DFT results

| Crystal | Symmetry | Case | Method | Remark | Result |
|---|---|---|---|---|---|
| water molecule taken up intact or as two OH groups by a loosely packed amorphous InGaZnO4 network of density 5.53 g/cm³ | - | Fermi level at the conduction band minimum, against water vapour | DD-PBE0 | a learned potential made the glass; not checked against measurements, and a related check on crystals missed; without dispersion | standard deviation over sites beside voids of the formation energy (charge 0, as two hydroxyls) 0.29 eV; standard deviation over sites beside voids of the formation energy (charge 0, as a whole molecule) 0.19 eV |
| amorphous HfO2 between TiN(001) electrodes with 5.2 more O per nm² | - | O atom (bonded to 1 Ti at 1.74 Å and 1 Hf at 2.12 Å with an angle of 151°; 1.7 Å from the defect's centre; 1.9 Å into the amorphous HfO2 from the electrode's outer plane) at a Ti vacancy (in the electrode's outer plane) in a stack | r²SCAN | one small model of the interface; the stack has a lower, rebuilt form; atoms move off their sites | Bader charge of O (ground state) -1.16 e; gain of electrons on the atom with a core hole (in the bands within about 1 eV of the Fermi level) 0.00 |
| an extra Ta atom in amorphous Cu50Ta50 | - | relaxed from the largest voids, mean over sites | r²SCAN | not checked against measurements; a learned potential made the glass | solution energy (against bulk Ta) 0.88 eV |
| diamond cubic Si | Fd-3m | Au on Si's site next to C on Si's site, charge -1, spin 1, about C3v symmetry, nucleus: Si with 4 Si at 2.36 Å, 6.22 Å from the atom with the most spin, mean of 3 alike | DD-PBE0 on HSE06 geometries | the isotropic part lacks core polarization | isotropic ²⁹Si hyperfine coupling a -6.45 MHz; axial ²⁹Si hyperfine coupling b (A∥ = a + 2b) -1.26 MHz |